## Fe4HfGe6 (I-42m)
PBEsol results
lowest ω_opt(Γ) (< 0 if imaginary): 63.36 cm⁻¹

## Zr2NiAu3Al2 (P3m1), Ti substituting for Zr (next to 6 Al, 7 Au and 1 Ni), 25% Ti
LDA results
N(E) within ~0.4 eV of EF: 0.537 states/eV per atom